{"compound": "SiI4 adsorbed on fluorinated monoclinic HfO2(-111), with 18.3 F per nm²", "system": "coverage 0.76 per nm², intact", "method": "r2SCAN+rVV10", "remark": "the surface is metastable, as it has a lower form", "deformation energy of the surface [eV]": 0.03, "deformation energy of the adsorbate [eV]": 0.01, "interaction energy of the deformed adsorbate and surface [eV]": -0.64, "nonlocal dispersion term of the adsorption energy [eV]": -0.47, "zero-point energy change on adsorption [eV]": 0.01, "highest harmonic wavenumber of the adsorbate [cm-1]": 411}
{"compound": "amorphous Si3N4 with 4.3 NH2 and 4.3 NH per nm²", "system": "Cl atom (bonded to 3 F, and to N of the surface) of intact adsorbed ClF3, coverage 0.86 per nm²", "method": "r2SCAN ΔSCF on r2SCAN+rVV10 geometries", "remark": "not checked against measurements; one small patch, and a learned potential made the glass; the surface is metastable, as it has a lower form; at best metastable, as a reacted form is lower; less sure, as electrons probably drifted into a level that the hole pulls down", "core-level Cl 2p3/2 binding-energy shift (relative to Cl bonded to 3 F in gaseous ClF3) [eV]": -5.64, "final-state (screening) part of the Cl 2p3/2 shift (relative to Cl bonded to 3 F in gaseous ClF3) [eV]": -2.94}
{"compound": "AlSb (aluminum antimonide)", "space_group": "F-43m, no. 216", "system": "Mo_i", "method": "DD-RSH-CAM", "remark": "a lower state may be missing; spin-orbit coupling matters here, and is left out; less sure for a partly filled d or f shell; this method missed its lab check", "transition level above valence band (+1/0) [eV]": 0.59, "transition level below conduction band (+1/0) [eV]": 1.20}
{"compound": "rock-salt MgO supercell with 4 of its 16 Mg atoms replaced by Be", "system": "one quasi-random cell, (111) film clamped to the lattice of TiN, space group P1, pseudocubic axes a ≤ b ≤ c", "method": "PBEsol on r2SCAN+rVV10 geometries", "remark": "not checked against measurements; for one orientation of the dopants", "mean Born effective charge of O along a [e]": -1.94, "mean Born effective charge of O along b [e]": -1.95, "mean Born effective charge of O along c [e]": -1.94}